NiAs-type MnSe (space group P63/mmc) by DFT-LDA → largest single-site spin moment (m_max) 3.927 μB
MgCdW2O8 (space group P2), +1.2% axial strain in the [001] direction by HSE06@PBE → calculated smallest valence-to-conduction band gap at the same k-point 4.931 eV
Ba3SnTi2O9 (space group P4/mmm), +0.5% biaxial strain in the (100) plane by GGA-PBE → V/N 13.6 Å^3/atom
Mn4Fe8GeSi3 (space group R3m) by GGA-PBE → heat of formation -0.28 eV atom⁻¹
SiGe (space group Cm), +1.2% axial strain in the [010] direction by CHGNet 0.3.0 (machine-learned potential) → V/N 22.1 Å^3/atom
Ba2HgCuO4 (space group P4/mmm) by GGA-PBEsol → cell length a 3.871 Å, lattice parameter c 9.626 Å, crystallographic density Dx 6.938 g/cc, average nearest-neighbor distance 2.150 Å, d_min(Hg–first shell) 1.992 Å, distance from Hg to its farthest first-shell neighbor 1.992 Å [observed: a = 3.875, c = 9.51 Å (Hg-1201)]
FePt2Ni (space group P4/mmm), +2% axial strain in the [001] direction by GGA-PBE → net spin moment 1.17 μB per atom
RbSrLaTeO6 (space group F-43m) by GGA-PBE (remark: doubtful) → average nearest-neighbor distance 2.221 Å, mean bond length between the Te site and its 6 nearest neighbours 1.962 Å
AgSe2NbO7 (space group Cmcm) by MACE-MPA-0+D3(BJ) (machine-learned potential) → heat of formation -1.42 eV atom⁻¹
orthorhombic La-123, +1% axial strain in the [001] direction by GGA-PBEsol → V/N 13.6 Å^3/atom
In3AlAs4 (space group Amm2) by PET-MAD-S 1.6 (machine-learned potential) → heat of formation -0.42 eV atom⁻¹
In3AlO6 (space group R3), -1.6% (0001) biaxial strain by GGA-PBE → εzz (z normal to the (0001) plane) 1.414 %
InGa2N3 (space group P3m1), -2.4% axial strain in the [1-100] direction by GFN1-xTB (tight binding) → strain energy per atom 2.984 meV/atom, stress along the uniaxial loading direction (positive for tension) -2.792 GPa
CdZnSSe (space group P3m1), -0.5% (0001) biaxial strain by GGA-PBE → εzz (z normal to the (0001) plane) 0.351 %
HfTi3O8 (space group C2/m), +1.6% strain along the [001] axis, no transverse cell relaxation by GGA-PBE (remark: doubtful) → electron effective mass 0.99 m0
MnFePd6 (space group Fm-3m), +3% biaxial (001) strain at constant perpendicular cell length by r²SCAN → density of electronic states g(E) within roughly 0.2 eV on either side of the Fermi level 0.656 states/eV per atom, largest single-site spin moment (m_max) 4.162 μB